Calculated properties

Q: What does PBE+D3(BJ) give for a 2D sheet of 2H-vanadium disulfide (3 layers)?
A: The density of states N(E) averaged over approximately E_F ± 0.2 eV is 0.365 states/eV per atom, the electron spin polarization in an energy window around E_F is -27.19 % and the largest local spin magnetic moment μ_spin is 0.790 μ_B.

Q: What does DFT-PBEsol give for the Sn2CuCoNb2 (11-20) surface [P3m1] (4.3 Å film)?
A: The density of states N(E) averaged over approximately E_F ± 0.2 eV is 0.977 states/eV per atom.

Q: What does revPBE give for the tungsten (110) surface (4.5 Å film)?
A: The density of states N(E) averaged over approximately E_F ± 0.2 eV is 0.917 states/eV per atom.

Task: estimate the RPBE result for a 2D sheet of Ti4S4TeSe3 [P3m1] (1 layer).
Answer: density of states N(E) averaged over approximately E_F ± 0.2 eV 0.273 states/eV per atom

Task: estimate the revPBE result for the NiTeSe (11-20) surface [P3m1] (7.4 Å film).
Answer: density of states N(E) averaged over approximately E_F ± 0.2 eV 0.690 states/eV per atom

Q: What does DFT-PBE give for the zeta-Nb4C3 (11-20) surface (6.2 Å film)?
A: The density of states N(E) averaged over approximately E_F ± 0.2 eV is 0.632 states/eV per atom.

Task: estimate the DFT-PBEsol result for zirconium nitride [P63/mmc].
Answer: density of states N(E) averaged over approximately E_F ± 0.2 eV 0.263 states/eV per atom and mean magnitude of the group velocity on the Fermi surface 4.719 10⁵ m/s

Task: estimate the DFT-r2SCAN result for SnNiCu2 [Cmcm].
Answer: density of states N(E) averaged over approximately E_F ± 0.2 eV 0.439 states/eV per atom

Task: estimate the PW91 result for the MoW2 (001) surface [Fmmm] (20.0 Å film).
Answer: density of states N(E) averaged over approximately E_F ± 0.2 eV 0.638 states/eV per atom

Q: What does DFT-PBE give for a (11-20)-oriented film of calcium disilicide (about 8 Å thick)?
A: The density of states N(E) averaged over approximately E_F ± 0.2 eV is 0.374 states/eV per atom.

Q: What does WC give for the AgAl3 (111) surface [Pm-3m] (18.8 Å film) (remark: doubtful)?
A: The density of states N(E) averaged over approximately E_F ± 0.2 eV is 0.408 states/eV per atom.

Task: estimate the DFT-PBEsol result for the L11 NiCu (11-20) surface [R-3m] (8.7 Å film).
Answer: density of states N(E) averaged over approximately E_F ± 0.2 eV 1.169 states/eV per atom

Q: What does PBEsol+D3(BJ) give for GaAuS2 [R3m]?
A: The density of states N(E) averaged over approximately E_F ± 0.2 eV is 0.228 states/eV per atom.

Task: estimate the DFT-PBEsol result for corundum-type titanium(III) oxide [R-3c] (remark: doubtful).
Answer: density of states N(E) averaged over approximately E_F ± 0.2 eV 0.412 states/eV per atom

Q: What does DFT-PBEsol give for NiPtRu2 [P3m1]?
A: The density of states N(E) averaged over approximately E_F ± 0.2 eV is 1.295 states/eV per atom, the mean magnitude of the group velocity on the Fermi surface is 3.149 10⁵ m/s, the VRH shear modulus G is 113.8 GPa, the Young's modulus E in the Hill approximation is 302.2 GPa, the elastic stiffness coefficient c11 is 488.9 GPa and the elastic stiffness coefficient c12 is 214.2 GPa.

Q: What does DFT-PBE give for the Ta3CN2 (010) surface [Amm2] (13.5 Å film)?
A: The density of states N(E) averaged over approximately E_F ± 0.2 eV is 0.352 states/eV per atom.

Task: estimate the DFT-PBEsol result for a (100)-oriented film of AgAu5 (about 14 Å thick ({111} on the underlying cubic axes), with Zn for the outermost Au) (remark: doubtful).
Answer: density of states N(E) averaged over approximately E_F ± 0.2 eV 0.362 states/eV per atom

Task: estimate the DFT-PBE result for the titanium arsenide (11-20) surface [P63/mmc] (7.3 Å film).
Answer: density of states N(E) averaged over approximately E_F ± 0.2 eV 0.841 states/eV per atom

Task: estimate the DFT-PBEsol result for the Ni2GeSi (010) surface [P21/m] (5.1 Å film) (remark: doubtful: the k-mesh, or the interpolation on it, may be too coarse).
Answer: density of states N(E) averaged over approximately E_F ± 0.2 eV 0.462 states/eV per atom

Task: estimate the WC result for PtZrSi2 [Pmn21].
Answer: density of states N(E) averaged over approximately E_F ± 0.2 eV 0.284 states/eV per atom

Q: What does DFT (LDA) give for alpha-scandium?
A: The density of states N(E) averaged over approximately E_F ± 0.2 eV is 2.038 states/eV per atom and the mean magnitude of the group velocity on the Fermi surface is 2.260 10⁵ m/s.

Task: estimate the DFT-PBEsol result for the cerium monosulfide (110) surface [Fm-3m] (7.9 Å film) (remark: doubtful).
Answer: density of states N(E) averaged over approximately E_F ± 0.2 eV 3.378 states/eV per atom

Q: What does DFT-r2SCAN give for the (001) surface of ScAu2 [I4/mmm] (8.8 Å film)?
A: The density of states N(E) averaged over approximately E_F ± 0.2 eV is 0.836 states/eV per atom.

Q: What does DFT-r2SCAN give for the TiZr3N2 (010) surface [Amm2] (7.7 Å film)?
A: The density of states N(E) averaged over approximately E_F ± 0.2 eV is 0.722 states/eV per atom.